Computed values

Within RPBE ΔSCF on r2SCAN+rVV10 geometries, a surface Co atom (bonded to 9 Co, and to P of the adsorbate; 0.1 Å above the adsorbate-free surface's top heavy atom) beside intact adsorbed PH3 on bare Co(0001) (coverage 1.19 per nm²) (remark: its lab check passed, but had no case like this; its calibration, in a metal, may not carry over; at best metastable, as a reacted form is lower; about the mean of a spin-split line) is found to have a core-level Co 2p3/2 binding energy (from the Fermi level, calibrated to one measured line) of 778.27 eV.
Within ωB97X-D3(BJ), the reactant complex of the gas-phase protolysis RhCl(CO)2 + PH3 → Rh(PH2)(CO)2 + HCl (singlet) is found to have a H-Cl distance (bond that the reaction forms) of 3.17 Å and a H-Cl Mayer bond order (bond that the reaction forms) of 0.00.